Calculated properties

## zinc-doped 4H-SiC (P6_3mc) containing 1.3×10²¹ cm⁻³ of substitutional Zn_C (2.78% of that sublattice), periodic neutral impurity centers of 3m symmetry, hexagonal site with a first shell of 4 Si, pristine r2SCAN lattice vectors, non-SOC calculation
LAK on r²SCAN geometries results
remark: not checked against measurements; another form is close in energy, and other methods may prefer it
calculated mean energy of the lowest minority-spin Zn p level in the gap (above the valence band edge): 1.50 eV
calculated bottom of the lowest minority-spin Zn p level in the gap (above the valence band edge): 1.38 eV
calculated top of the lowest minority-spin Zn p level in the gap (above the valence band edge): 1.54 eV
filling of the lowest minority-spin Zn p level in the gap: 100 %
share on Zn of the lowest minority-spin Zn p level in the gap: 29 %